Compound	Symmetry	Case	Functional	Remark	Result
argentic fluoride	-	nanosheet	rSCAN	-	mean density of states in a window of roughly ±0.4 eV centred on E<sub>F</sub> 0.636 states/eV per atom
ZrTiSi4	C2/m	-	DFT-PBE	-	mean density of states in a window of roughly ±0.4 eV centred on E<sub>F</sub> 0.270 states/eV per atom
chromium(III) nitride	I4/mmm, #139	at a pressure of 10 GPa	DFT (r2SCAN)	doubtful	mean density of states in a window of roughly ±0.4 eV centred on E<sub>F</sub> 0.121 states/eV per atom
ordered W<sub>0.75</sub>Mo<sub>0.25</sub>Si<sub>2</sub>	Cmmm, #65	biaxially strained by -0.5% in the (100) plane	DFT-PBE	doubtful: the average over energy may be far from the value at the Fermi level itself, and can even change the other way	mean density of states in a window of roughly ±0.4 eV centred on E<sub>F</sub> 0.124 states/eV per atom
CoNi<sub>3</sub>Si<sub>8</sub>	Pmmm, #47	-	DFT (r2SCAN)	-	mean density of states in a window of roughly ±0.4 eV centred on E<sub>F</sub> 0.150 states/eV per atom
Ni4B3	Pnma	-1.6% biaxial strain in the (010) plane	DFT-PBEsol	-	mean density of states in a window of roughly ±0.4 eV centred on E<sub>F</sub> 0.343 states/eV per atom; strain energy 4.620 meV/atom; avg. in-plane stress (+ = tension) -5.717 GPa
MoNb<sub>5</sub>CN<sub>5</sub>	P3m1, #156	at a pressure of 8 GPa	revTPSS	-	mean density of states in a window of roughly ±0.4 eV centred on E<sub>F</sub> 0.477 states/eV per atom
In8WSSe6	P3m1	+2.25% shear strain between [1-100] and [11-20]	r2SCAN+rVV10	-	mean density of states in a window of roughly ±0.4 eV centred on E<sub>F</sub> 0.230 states/eV per atom; strain energy 0.667 meV/atom; shearing stress (τ) 0.335 GPa
MnFe<sub>2</sub>Ni<sub>9</sub>	P4/mmm, #123	biaxially strained by +3% in the (110) plane	DFT-PBE	-	mean density of states in a window of roughly ±0.4 eV centred on E<sub>F</sub> 0.844 states/eV per atom; electron spin polarization in an energy window around E<sub>F</sub> -40.08 %; maximum local spin moment 3.330 μ_B
Au<sub>3</sub>Cu<sub>5</sub>Sb<sub>8</sub>	P-3m1, #164	biaxially strained by -1% in the (0001) plane	DFT-PBEsol	-	mean density of states in a window of roughly ±0.4 eV centred on E<sub>F</sub> 0.425 states/eV per atom; strain energy 1.903 meV/atom; avg. in-plane stress (+ = tension) -1.464 GPa
ZrRe<sub>2</sub>O<sub>8</sub>	P-3m1, #164	-	DFT (LDA)	-	mean density of states in a window of roughly ±0.4 eV centred on E<sub>F</sub> 0.376 states/eV per atom
MgCdCu2O4	Pm	Pm order with 62% unlike pairs	DFT (r2SCAN)	doubtful	mean density of states in a window of roughly ±0.4 eV centred on E<sub>F</sub> 0.340 states/eV per atom; electron spin polarization in an energy window around E<sub>F</sub> -82.64 %